{"compound": "monoclinic hafnium orthosilicate", "space_group": "P21/c", "system": "at the lattice parameters of GeSiO4", "method": "PBEsol", "mean NN distance [Å]": 1.756, "average Hf-site bond length (6 nearest neighbors) [Å]": 1.977}
{"compound": "cobalt fluoride", "system": "2D slab", "method": "PBEsol", "mean NN distance [Å]": 2.042, "vertical height h between the lowest and highest atoms [Å]": 1.982, "average F-site bond length (3 nearest neighbors) [Å]": 2.042}
{"compound": "trigonal Cd2MgPAs", "space_group": "P3m1", "system": "uniaxial [11-20] strain of +3.6%, laterally clamped", "method": "PBEsol", "mean NN distance [Å]": 2.705, "d_min(Cd–first shell) [Å]": 2.650, "distance from Cd to its farthest first-shell neighbor [Å]": 3.076}
{"compound": "tetragonal Ni3Co3Fe2", "space_group": "P-4m2", "system": "under biaxial strain of -3% in the (001) plane, other dimensions fixed", "method": "PBE", "mean NN distance [Å]": 2.441, "d_min(Ni–first shell) [Å]": 2.441, "distance from Ni to its farthest first-shell neighbor [Å]": 2.463}
{"compound": "hexagonal SiGe", "space_group": "P-6m2", "system": "under biaxial strain of -1.5% in the (10-10) plane, other dimensions fixed", "method": "PBE", "mean NN distance [Å]": 2.377, "d_min(Ge–first shell) [Å]": 2.400, "distance from Ge to its farthest first-shell neighbor [Å]": 2.467}
{"compound": "MgCdZn2O4", "space_group": "Amm2", "system": "+1.6% uniaxial strain along [010], other dimensions held", "method": "PBEsol", "mean NN distance [Å]": 1.997, "d_min(Cd–first shell) [Å]": 2.129, "distance from Cd to its farthest first-shell neighbor [Å]": 2.231}
{"compound": "orthorhombic NbTaAl2O8", "space_group": "Imm2", "system": "at the lattice parameters of Cr2TaNbO8", "method": "PBEsol", "mean NN distance [Å]": 1.916, "average Al-site bond length (6 nearest neighbors) [Å]": 1.959}
{"compound": "RuFe3Si4", "space_group": "R3", "system": "+1% biaxial strain in the (0001) plane, other dimensions held", "method": "PBEsol", "mean NN distance [Å]": 2.293, "d_min(Si–first shell) [Å]": 2.285, "distance from Si to its farthest first-shell neighbor [Å]": 2.885}
{"compound": "HfSnS4", "space_group": "Cmmm", "system": "-2.4% biaxial strain in the (001) plane, other dimensions held", "method": "r2SCAN", "mean NN distance [Å]": 2.486, "d_min(S–first shell) [Å]": 2.484, "distance from S to its farthest first-shell neighbor [Å]": 2.571}
{"compound": "monoclinic Cd2PbS3", "space_group": "Cc", "system": "uniaxial [010] strain of -3.6%, laterally clamped", "method": "PBEsol", "mean NN distance [Å]": 2.528, "d_min(Cd–first shell) [Å]": 2.485, "distance from Cd to its farthest first-shell neighbor [Å]": 2.513}
{"compound": "trigonal NdLaO3", "space_group": "P3m1", "system": "under biaxial strain of +1% in the (0001) plane, other dimensions fixed", "method": "PBE", "mean NN distance [Å]": 2.411, "d_min(O–first shell) [Å]": 2.326, "distance from O to its farthest first-shell neighbor [Å]": 2.780}
{"compound": "cubic LiMg", "space_group": "Pm-3m", "system": "at the lattice parameters of MgAg", "method": "PBEsol", "mean NN distance [Å]": 2.843, "average Li-site bond length (8 nearest neighbors) [Å]": 2.843}
{"compound": "rhombohedral zirconium monobromide", "space_group": "R-3m", "system": "at the lattice parameters of ZrCl", "method": "PBE+D3(BJ)", "mean NN distance [Å]": 2.718, "average Br-site bond length (3 nearest neighbors) [Å]": 2.718}
{"compound": "rhombohedral Al4C3", "space_group": "R-3m", "system": "+2.4% uniaxial strain along [1-100], other dimensions held", "method": "PBE", "mean NN distance [Å]": 1.983, "d_min(C–first shell) [Å]": 1.932, "distance from C to its farthest first-shell neighbor [Å]": 2.235}
{"compound": "rhombohedral RuMgO3", "space_group": "R-3", "system": "at the lattice parameters of MgFeO3", "method": "PBEsol", "mean NN distance [Å]": 1.927, "average Ru-site bond length (6 nearest neighbors) [Å]": 1.965}
{"compound": "tetragonal In2PAs", "space_group": "P-4m2", "system": "under biaxial strain of +2% in the (001) plane, other dimensions fixed", "method": "LDA", "mean NN distance [Å]": 2.591, "d_min(As–first shell) [Å]": 2.627, "distance from As to its farthest first-shell neighbor [Å]": 2.627}